* GaIn$_{3}$As$_{4}$ with −1.6% applied strain: golden rule with model ε(q) on k·p from HSE with spin-orbit coupling, exact exchange interpolated by composition log10 of the direct hole Auger coefficient C$_{p}$ -27.48 cm⁶/s
* Ga3InSb4 at −0.8% strain: golden rule with model ε(q) on k·p from HSE with spin-orbit coupling, exact exchange interpolated by composition log10 of the direct hole Auger coefficient C$_{p}$ -27.35 cm⁶/s